Computed values

r²SCAN predicts that the (101) surface of Eu5Sn3H (space group I4/mcm) (ending in half a plane of Eu over half a plane of SnH, half a plane of Eu, Sn and Eu) has a local magnetic moment of the topmost Eu atoms of 6.64 Bohr magnetons.